Calculations on ordered GaP0.25As0.25Sb0.5 (Amm2, orthorhombic) with LDA (remark: without LO-TO splitting) yield a highest optical phonon frequency at Γ of 329 cm-1.

Calculations on Mn4SnSb3 (P-6m2, hexagonal) (spins up-up-down) with r²SCAN yield a total magnetic moment per atom of 0.7 Bohr magnetons per atom.